Within DFT-PBEsol, Ga substituting for Ti in TiCu2Al in Fm-3m (25% Ga-doped) is found to have a density of states within about 0.4 eV of the Fermi level of 0.430 states/eV per atom.